Simulation summary

Calculations on the (111) surface plane of FeIr$_3$ [Pm$\bar{3}$m] (6.5 Å film) with GGA-PBE (remark: doubtful: it includes the strain energy of another functional's geometry) yield a surface energy per unit area of 2.31 J/m^2.
With GGA-PBEsol, we obtain for ordered Sn$_{0.2}$Si$_{0.8}$C [P3m1] a length of lattice vector a of 3.174 Å and a c-axis lattice parameter of 13.07 Å.
With r2SCAN meta-GGA, we obtain for the (11$\bar{2}$0) surface plane of B$_4$N$_2$PAs [P3m1] (5.9 Å film) (remark: doubtful: the cells may differ in a second way, such as a distortion that only some of them made, so their differences needn't come from the stated change) an ionization potential of 5.50 eV.
Calculations on the (11$\bar{2}$0) surface plane of ordered Si$_{0.5}$Ge$_{0.5}$ [P3m1] (7.9 Å film, hydrogen-capped) with DFT-LDA yield an ionization potential of 4.72 eV.
With SevenNet-l3i5 (machine-learned potential), we obtain for As$_\text{Te}$ (site 3 of 5) in ordered W$_{0.5}$Mo$_{0.5}$Se$_{0.75}$Te$_{1.25}$ [Pm] (1 in 10) (remark: doubtful: it includes the strain energy of another functional's geometry) a ΔE$_{sub}$ of 0.23 eV.
Calculations on HfZrO4 [Pmn21] with HSE06@PBE yield a computed widest DOS gap near the Fermi level E$_F$ of 5.716 eV and a computed E$_{gap}$ (HOMO-LUMO) of 5.716 eV.
With SevenNet-0 (machine-learned potential), we obtain for AsPV$_2$O$_8$ [Amm2] a bulk modulus of 86 GPa.
With GGA-PBE, we obtain for the (100) surface plane of ordered PdGe$_{0.5}$Si$_{0.5}$ [Pmn2$_1$] (3.4 Å film) a computed bandgap energy of 0.00 eV.
Measurements on SnO2 (P42/mnm) find an ionisation energy of 8.6 eV. With r2SCAN meta-GGA, we obtain for the (100) surface plane of rutile tin(IV) oxide [P4$_2$/mnm] (7.2 Å film) an ionization potential of 8.28 eV.
With PBE+D3(BJ), we obtain for a sheet of ordered ZrNCl$_{0.5}$Br$_{0.5}$ [R3m] (3 layers) a nearest-neighbor distance averaged over all atoms of 2.363 Å, a vertical height h between the lowest and highest atoms of 25.32 Å and an average layer-to-layer distance of 9.460 Å.
With SevenNet-0 (machine-learned potential), we obtain for a neutral Cd vacancy in Cu2CdO4 [I41/amd] (28-atom cell, from the pure elements) a ΔE$_f$ of 3.76 eV.
Calculations on As$_\text{C}$ in ScAlCO [R$\bar{3}$m] (1 in 8) with GGA-PBEsol (remark: doubtful) yield a ΔE$_{sub}$ of 1.02 eV.